Calculated properties

Compound & Symmetry & System & Method & Strain energy [meV atom⁻¹] & Mean biaxial stress (tension positive) [GPa] \\
\hline
zinc blende AlP & F-43m, cubic & -1.6% equibiaxial strain in (111) & GFN1-xTB (tight binding) & 5.372 & -2.610 \\